Calculated properties

Sc<sub>4</sub>C<sub>2</sub>BiAs (P-6m2) by DFT (r2SCAN) → ΔH<sub>f</sub> -0.89 eV per atom
FeScO3 (Pnma) by hybrid DFT (HSE06) → calculated bandgap 3.58 eV
La<sub>6</sub>CP<sub>2</sub>S<sub>3</sub> (C2/m) by r²SCAN+rVV10 → shear modulus G 48.5 GPa, Young's modulus of elasticity 122 GPa, lateral contraction ratio ν 0.26, ρ 5.44 g/cc, bulk modulus B 84.1 GPa, elastic anisotropy index Aᵁ 0.91
BaSeF<sub>6</sub> (R-3m) by r²SCAN shifted to the HSE06 gap → direct absorption onset at α = 1 μm⁻¹ 5.31 eV, calculated optical absorption onset relative to E<sub>g</sub> 0.11 eV, direct absorption onset at α = 10 μm⁻¹ 5.35 eV, absorption coefficient at 589 nm from direct transitions 0.00 per μm, ideal solar cell efficiency for a 0.5 μm thick absorber with direct absorption only 0.0 %
C<sub>16</sub>H<sub>12</sub>N<sub>2</sub>O<sub>2</sub> (P-1) by r²SCAN+rVV10 → Pugh ratio (K/G) 2.18, longitudinal sound velocity 4.14 km/s, transverse sound velocity 2.21 km/s, Debye sound velocity v<sub>D</sub> 2.46 km/s, Debye temperature (Θ<sub>D</sub>) 355 K, glass limit of κ<sub>lat</sub> 1.1 W/(m K)
SrMn<sub>3</sub>(CO<sub>3</sub>)<sub>4</sub> (R32) by r²SCAN+U → m<sub>e</sub>* (∥ ab) 1.4 m₀, m<sub>e</sub>*[001] 3.0 m₀
Y<sub>5</sub>Ni<sub>6</sub>In<sub>11</sub> (Cmmm) by DFT (r2SCAN) → ΔH<sub>f</sub> -0.49 eV per atom
Sr<sub>3</sub>CaPt (C2/c) by r²SCAN+rVV10 → mean atoms-in-molecules (AIM) basin volume for Sr 38.9 Å3, mean atoms-in-molecules (AIM) basin volume for Ca 39.3 Å3, mean atoms-in-molecules (AIM) basin volume for Pt 56.7 Å3
AgCd<sub>2</sub>InS<sub>4</sub> (I-42m) by r²SCAN+rVV10 shifted to the HSE06 gap → static refractive index n(0) 2.38, high-frequency dielectric constant 5.66, 589 nm refractive index 2.62, long-wavelength birefringence 0.019, birefringence value (Δn) at λ = 589 nm 0.083, direct absorption onset at α = 1 μm⁻¹ 1.86 eV
HoNbO4 (C2/c) by DFT (r2SCAN) → m* of holes at 24° from the normal to (100) 1.3 m₀, hole effective mass at 24° from the c axis 2.3 m₀, effective mass of holes in the b direction 7.5 m₀
RbBiCoCl<sub>6</sub> (C2) by r²SCAN+U+rVV10 → distance between the nearest cobalt and chlorine atoms 2.46 Å, distance between the nearest bismuth and chlorine atoms 2.71 Å, distance between the nearest rubidium and chlorine atoms 3.23 Å
YMoON<sub>2</sub> (P1) by DFT (r2SCAN) → density of states at the Fermi level 0.25 per eV per atom
BaZnMoF<sub>7</sub> (P2<sub>1</sub>/c) by r²SCAN+U → shear modulus G 24.0 GPa, Young's modulus of elasticity 63.3 GPa, lateral contraction ratio ν 0.32, ρ 5.16 g/cc, bulk modulus B 58.6 GPa, elastic anisotropy index Aᵁ 0.55
La4YP5 (I4/m) by r²SCAN+rVV10 → lightness in the CIE L*a*b* color space 63, CIELAB a* 3, CIELAB b* 0.00, C* 3
KAlPo<sub>2</sub> (I4/mcm) by r²SCAN+rVV10 → Pugh ratio (K/G) 1.54, longitudinal sound velocity 2.62 km/s, transverse sound velocity 1.54 km/s, Debye sound velocity v<sub>D</sub> 1.71 km/s, Debye temperature (Θ<sub>D</sub>) 157 K, glass limit of κ<sub>lat</sub> 0.30 W/(m K)
SrPt<sub>2</sub>Zn<sub>2</sub> (I4/mmm) by DFT (r2SCAN) → shear modulus G 27.9 GPa, Young's modulus of elasticity 76.5 GPa, lateral contraction ratio ν 0.37, ρ 10.2 g/cc, bulk modulus B 98.0 GPa, elastic anisotropy index Aᵁ 0.46